Within r²SCAN+SOC, SrYAgSe3 [C2/m, #12] is found to have a theoretical E_gap of 1.08 eV. Within DSH, GaAlB2N4 [Pm, #6] (+3% biaxial strain parallel to (010)) is found to have a theoretical E_gap of 5.30 eV. Within evGW0@r²SCAN, Ba2CuNiO4 [C2/m, #12] is found to have a theoretical E_gap of 2.23 eV. B7PSb6 [I-4m2, #119] was studied in M06-2X, where its theoretical E_gap equals 2.75 eV. Within SCAN, Hf3ZrC2N2 [P4mm, #99] is found to have a theoretical E_gap of 0.00 eV. NaLiClI [Cc] was studied in DSH, where its theoretical E_gap equals 6.80 eV. TiRh2Ga [I4/mmm] was studied in PBEsol, where its theoretical E_gap equals 0.00 eV. Sn3GeS8 [P1, #1] was studied in PBEsol, where its theoretical E_gap equals 1.38 eV. wurtzite ZnO [P63mc] (-0.8% biaxial strain in the (10-10) plane) was studied in PBEsol, where its theoretical E_gap equals 0.72 eV. Measurements on unstrained ZnO (wurtzite, P63mc) find a band gap of 3.37 eV. Within HSE06, LuIr [P6_3/mmc, #194] (under uniaxial strain of -2.4% in the [0001] direction) is found to have a theoretical E_gap of 0.00 eV. Within LDA, Ga4As2BiP [I-4] is found to have a theoretical E_gap of 0.00 eV. Within WC, SrCaSc4O8 [F-43m, #216] is found to have a theoretical E_gap of 3.60 eV. BaSeS [Cmcm, #63] was studied in LDA, where its theoretical E_gap equals 0.87 eV. BaNiF6 [R-3m] was studied in HSE06, where its theoretical E_gap equals 3.89 eV. Within HSE06, tetragonal GeS2 [I-42d] is found to have a theoretical E_gap of 3.56 eV. As measured, GeS2 (amorphous) has an optical gap of 3.07 eV (298 K, Tauc gap). Within DD-r²SCANH+SOC, Cd4HgS4Te [Imm2, #44] (+1% biaxial strain parallel to (001)) is found to have a theoretical E_gap of 1.25 eV.